## non-crystalline Ga0.51Si0.3Zn0.19O1.555
r2SCAN meta-GGA results
remark: a learned potential made the glass
static dielectric constant: 9.01

## non-crystalline Al0.39Hf0.34Sr0.27OxNy (N/(N+O) = 0.25)
r2SCAN meta-GGA results
remark: a learned potential made the glass
static dielectric constant: 13.3

## non-crystalline Sn0.55In0.19Si0.18Zn0.08O1.825
r2SCAN meta-GGA results
remark: a learned potential made the glass
static dielectric constant: 12.7

## non-crystalline Sn0.51Zn0.18In0.17Ga0.14O1.665
r2SCAN meta-GGA results
remark: a learned potential made the glass
static dielectric constant: 14.2

## non-crystalline Hf0.55Sc0.45O1.775
r2SCAN meta-GGA results
remark: a learned potential made the glass
static dielectric constant: 19.4

## non-crystalline Zr0.66Hf0.28La0.06OxNy (N/(N+O) = 0.17)
r2SCAN meta-GGA results
remark: a learned potential made the glass
static dielectric constant: 23.5

## non-crystalline Hf0.54Ti0.33Ta0.13O2.065
r2SCAN meta-GGA results
remark: a learned potential made the glass
static dielectric constant: 23.2

## non-crystalline Al0.82Y0.18O1.5
r2SCAN meta-GGA results
remark: a learned potential made the glass
static dielectric constant: 9.98

## non-crystalline Ti0.74Si0.26O2
r2SCAN meta-GGA results
remark: a learned potential made the glass
static dielectric constant: 16.0

## amorphous Ta56Zr44 oxide
r2SCAN meta-GGA results
remark: a learned potential made the glass
static dielectric constant: 21.6

## non-crystalline Hf0.51Sr0.3Zr0.19O1.7
r2SCAN meta-GGA results
remark: a learned potential made the glass
static dielectric constant: 15.3

## amorphous Si53N39O8 at 2.788 g/cm³
r2SCAN meta-GGA results
remark: a learned potential made the glass
static dielectric constant: 10.3